Computed values

Calculations on the (010) surface of InSn in C2/m (10.2 Å film) with PBEsol yield an E$_{vac}$ − E$_F$ of 4.03 eV.
Calculations on the HfTiSi$_4$ (010) surface in Amm2, no. 38 (7.2 Å thick film) with PBE yield an E$_{vac}$ − E$_F$ of 4.52 eV.
Calculations on the rocksalt NbC (001) surface (8.9 Å thick film) with r2SCAN yield an E$_{vac}$ − E$_F$ of 3.55 eV. Experiment gives NbC (Fm-3m) a work function of 4.02 eV (298 K).
Calculations on a (100) slab of HfTiSi$_2$ (roughly 7 angstroms thick, using the ordered phase's crystallographic axes, outermost titanium atoms replaced by niobium) with HSE06 (remark: doubtful: this k-mesh is coarse for a metal) yield an E$_{vac}$ − E$_F$ of 3.85 eV.
With LDA, we obtain for the RuIrCo (11$\bar{2}$0) surface in P3m1, no. 156 (6.6 Å thick film) an E$_{vac}$ − E$_F$ of 4.88 eV.
With LDA, we obtain for the FeNi$_4$ (001) surface in Immm, no. 71 (6.1 Å thick film) an E$_{vac}$ − E$_F$ of 4.98 eV. In the lab, FeNi4 (Fm-3m) shows a work function of 5 eV.
With PBE, we obtain for the MnP-type RuP (100) surface (8.2 Å thick film) an E$_{vac}$ − E$_F$ of 4.76 eV.
Calculations on a 2D slab of NbW$_2$S$_6$ in Cm, no. 8 (1L) with LDA yield an E$_{vac}$ − E$_F$ of 6.02 eV.